First-principles data

| compound | case | functional | remark | core-level N 1s binding energy (from the vacuum level of the adsorbate-free surface, calibrated to one measured line) [eV] |
|---|---|---|---|---|
| aminated monoclinic HfO2(001), with 3.8 bridging NH2 and 3.8 bridging OH per nm² | surface N atom (bonded to 3 H and Hf; donating an H bond to O; 0.9 Å above the adsorbate-free surface's top heavy atom) beside reacted HCOOH (split into CHO2 (on Hf) and H (on N)), coverage 0.95 per nm² | PBEsol ΔSCF on r2SCAN+rVV10 geometries | its lab check passed, but had no case like this; the surface is metastable, as it has a lower form; other products may be lower | 405.05 |